DFT results

Ta2NbN3 (space group P-62m), (10-10) surface, 18.0 Å film / PBE / work function 4.72 eV
w-BN (space group No. 186), N-site C (CN), sublattice concentration 1/18 / PBEsol (remark: doubtful: it includes the strain energy of another functional's geometry) / ΔE_sub 5.19 eV
BiSbSe2Te (space group No. 160), two-dimensional (2D) nanosheet, 2L / PET-OMat-S+D3(BJ) (machine-learned potential) / cleavage energy E_cl 0.38 J m-2
(11-20) AuAg3 surface (space group No. 166), 7.2 Å thick film / PBEsol / surface energy per unit area 1.20 J m-2
In3SbPAs (space group P3m1) / LDA / theoretical band gap 0.00 eV
Al2S3 (space group R-3c), (10-11) surface, 7.5 Å film / PBE+D3 / surface energy per unit area 0.37 J m-2
(11-20) NaLuS2 surface (space group No. 166), 5.8 Å thick film / r2SCAN / EA 2.61 eV
(111) Cu3Ni surface (space group No. 221), 8.2 Å thick film / AM05 / surface energy per unit area 2.18 J m-2
Pd2Ni3, (100)-oriented film, t_film ≈ 7 Å, surface ∥ parent {211}_cubic / PBEsol / a 2.625 Å / lattice constant b 6.340 Å / average distance from each atom to its closest neighbor 2.481 Å / vertical height h between the lowest and highest atoms 6.353 Å
1T-PtSe2 (space group P-3m1), sheet, 4 layers / rev-vdW-DF2 / work function 4.82 eV
Ir2Pd (space group I4/mmm), (100) surface, 5.5 Å film / PBEsol / work function 5.03 eV
MoAl12 (space group No. 204) / MACE-MPA-0 (machine-learned potential) / formation energy -0.13 eV atom⁻¹
YAl2N3 (space group No. 164), neutral Al-on-Y antisite (AlY), 24-atom supercell, referenced to the pure elements / PBE / formation energy 0.61 eV
NaLiMn2S4 (space group No. 25) / WC (remark: not the ground state) / maximum spin magnetic moment on a single atom 3.758 μ_B
(100) InGa2Sb3 surface (space group No. 44), 6.6 Å thick film / PBE / E_vac − E_VBM 4.42 eV
Bi2TaNbSe8, two-dimensional (2D) nanosheet / LDA (remark: doubtful: the cell and its end members may not have kept one structure) / alloy formation energy referenced to the corresponding BiTaSe4 and BiNbSe4 sheets -0.460 meV/atom